DFT results

* the transition state for diffusion of H into the Si-terminated NiSi2(111) surface, the most weakly bound atom of an adsorbed layer of 9.8 H atoms/nm² (5 per cell), with the others left on the surface, between its most stable site up to 2.58 Å deep and that 2.58 to 5.16 Å deep: rev-vdW-DF2 height of H above the clean surface's top atoms -3.64 Å, distance from H to the nearest Ni 1.58 Å, distance from H to the nearest Si 1.65 Å, distance from H to the nearest other H of the layer 5.33 Å, Bader charge of H -0.58 e